Simulation summary

* niobium disilicide (space group P6222, No. 180), vacancy-mediated migration of K, replacing silicon, with a silicon-site vacancy as its partner: PBEsol on r²SCAN geometries (remark: not checked against measurements) binding energy of the solute–vacancy pair (positive values mean binding) 2.03 eV
* a regular Al-O bond near the interface of Al2O3 on 4H-SiC(0001), 1.3 Å into the amorphous Al2O3 from interface 1, the Si face, (0001), of 4H-SiC against Al2O3, total charge 0, reaction: Al-O + H2 → Al-H + H-O: HSE06 (remark: one path at one site in one model; the bonds that change differ from those named; not checked against measurements) barrier for the forward reaction 1.24 eV, back-reaction barrier, Eb,rev 0.43 eV, energy of the final state relative to the initial state 0.82 eV
* the reaction HCOOH* + O* → HCOO* + OH* on Ru(0001) precovered with 5.9 O per nm², 1.02 nm² cell: harmonic transition-state theory on rev-vdW-DF2 (remark: this method missed its lab check on clean surfaces' barriers) common logarithm of the rate constant of the forward reaction in s⁻¹ per site, at 200 °C and unit coverages 10.8, common logarithm of the rate constant of the forward reaction in s⁻¹ per site, at 300 °C and unit coverages 11.1, common logarithm of the rate constant of the forward reaction in s⁻¹ per site, at 400 °C and unit coverages 11.4, log10 of the backward rate constant in site⁻¹ s⁻¹ at 300 °C and unit coverages 8.4
* regular Si atom (as a self-trapping site) near the interface of HfO2/SiO2 on Si(001) (model 2), O-coordinated site (CN = 4) in a-HfO2, d = 0.5 Å from interface 2, the first SiO2/HfO2 junction: HSE06 (remark: one site in one model; shallow levels aren't counted) stable charge state throughout the Si band gap 0.00 e
* cubic yttrium sesquioxide, Al–O defect pair (Al(Y)–O(i)), charge +1, spin 1/2, on the Y site with 6 O at a mean 2.28 Å, about C1 symmetry, nucleus: Al with 5 O at 1.82 to 2.09 Å, part of the defect, 3.03 Å from the atom with the most spin: HSE06 (remark: this charge is never the stable one; the isotropic part lacks core polarization) principal ²⁷Al hyperfine coupling of smallest magnitude -4.03 MHz, intermediate-magnitude principal value of the ²⁷Al hyperfine tensor -5.09 MHz, largest-magnitude principal component of A(²⁷Al) -5.62 MHz
* 4H-carborundum (space group P63mc, No. 186), complex of substitutional vanadium on the Si site and a Si vacancy, 4H polytype, charge -2, spin 1/2, on the hexagonal site of Si and the quasi-cubic site of Si, about C1 symmetry, nucleus: Si with 4 C at 1.82 to 1.91 Å, 1.82 Å from the atom with the most spin: HSE06 (remark: the ground state is unsure; the isotropic part lacks core polarization) A_iso(²⁹Si) 28.5 MHz, anisotropic part b of the silicon-29 hyperfine interaction (where A∥ = a + 2b) 0.76 MHz
* amorphous ternary oxide containing gallium and zinc in a mole ratio of 5 to 1, Ga atom (with a share of the trapped electrons; neighbours O at 1.86, 1.93 and 1.93 Å; nearest metal Ga at 2.46 Å; 1.7 Å from the defect) at an O vacancy with one H 2.1 Å away (charge -1; as H on metal; the missing O was bonded to 3 Ga; the metals nearest to the vacant site are Ga at 1.5 Å, Ga at 1.7 Å, Ga at 2.5 Å, Ga at 3.5 Å and Zn at 3.5 Å): r²SCAN ΔSCF (remark: not checked against measurements; a learned potential made the glass; metals trap two of the electrons; without the cell's charged background, about 0.2 eV higher per unit of positive charge) Ga 2p binding energy relative to the average for gallium in the defect-free film -0.71 eV
* the aqueous cleavage of the Hf-N bond of HfF3-NH2 (a cluster model of the oxidised surface of a nitride of Hf) by HF, 3 further explicit waters, etchant at 1 mol/L, a path on which the metal first binds the new group: ωB97M-V/SMD//B3LYP-D4 (remark: this method missed its lab check; the change with temperature is unreliable; the metal has fewer neighbors than in many solids, so may react far more easily than its film; the metal may hold too few waters; ωB97M-V's barriers on metals are below measured ones) ΔG‡ at 80 °C (maximum rise in G from the reactants or any prior minimum) 43.8 kJ/mol, log10 of the Eyring rate constant per bond (s⁻¹) at 80 °C and 1 M etchant 6.4
* bare buckled-dimer Si(100)-p(2×2) surface, band of the Hf-N stretch of N bonded to two C and Hf (mixed with the symmetric Hf-C stretch of CH bonded to two C and Hf; the lower in wavenumber of 2 such; one mode per cell) at the reacting site after the step HfCp(NMe2)3 → Hf(C5H5)(NMe2)2* + NMe2*, cell area 1.2 nm²: rev-vdW-DF2 (remark: not checked against measurements; the product may have lower forms) IR band intensity per simulation cell (electric field along the surface normal) 0.7 km/mol
* GaN(0001), with H on three in four of the top Ga atoms, recoil ejection of H from the surface, 3.63 eV primary knock-on atom H in the topmost position, 1 H–Ga bond to the slab, directed along the normal toward vacuum, 1.05 nm² cell, 0 K, one simulation: r²SCAN molecular dynamics strongest attractive force pulling the hydrogen atom back towards the surface 2.70 eV/Å, vertical rise Δz of H at maximum force 0.53 angstrom, trajectory angle to the surface normal upon detachment of the hydrogen 2 degrees, in-plane Ek of the H recoil as it escapes the surface 0.00 eV, E_kin of the slab at the instant the ejected H clears the surface 0.01 eV, largest displacement of any substrate atom when the hydrogen atom breaks free of the surface 0.03 angstrom
* wurtzite aluminium nitride (space group P63mc, No. 186), substitutional Pd on the Al site (PdAl), M_tot = 2 μ_B at q = -1, M_tot = 1 μ_B at q = -2: HSE06 configuration coordinate displacement ΔQ for the -1/-2 transition 1.44 amu^½ Å, largest atomic displacement between the -1 and -2 charge states 0.11 angstrom
* cation-anion co-doped ZrO2 (Al on 6.25% of metal sites, Cl on 3.12% of anion sites) in the antipolar orthorhombic Pbca phase, unstressed, disorder represented by a single Zr30Al2O62Cl2 quasirandom cell: r²SCAN+rVV10 mean Al charge state from Bader partitioning, positive for electron loss 2.58 e, mean Zr charge state from Bader partitioning, positive for electron loss 2.68 e, mean O charge state from Bader partitioning, positive for electron loss -1.35 e, mean Cl charge state from Bader partitioning, positive for electron loss -0.79 e
* adsorbed Ir(acac)(CO)2 → adsorbed Ir(CO)2 + adsorbed acac on Ir(211) pre-covered by CO at 7.7 nm⁻², 1.82 nm² cell, acac: acetylacetonate: rev-vdW-DF2 (remark: this method missed its lab check on clean surfaces' barriers; an adsorbed state may be short-lived; it may split as it lands) ETS − EIS, with the adsorbed reactant as initial state 0.25 eV
* SrO-terminated tetragonal SrTiO3(001), initially bare, with 0.8 O per nm² each replaced by 2 F, reaction O(surface) + F2(g) → 2 F(surface) + 1/2 O2(g), 1.21 nm² surface cell: HSE06//r²SCAN+rVV10 (remark: not checked against measurements) mean reaction energy between zero coverage and this coverage -5.82 eV
* amorphous ternary oxide containing gallium and zinc in a mole ratio of 1 to 2, Zn atom (bonded to 4 O at 1.96 to 2.03 Å), quenched, defect-free, sample ID 4: HSE06 on r²SCAN geometries (remark: such values missed their lab check; a learned potential made the glass) ⁶⁷Zn C_Q -13.9 MHz
* Cl2 adsorbed on the clean GaAs(110) surface, undissociated, 0.74 molecules/nm²: rev-vdW-DF2//r²SCAN+rVV10 (remark: the same calculation in r2SCAN+rVV10 missed its lab check; at best metastable, as a reacted form is lower in r2SCAN+rVV10) E_ads (negative for stable adsorption) -0.75 eV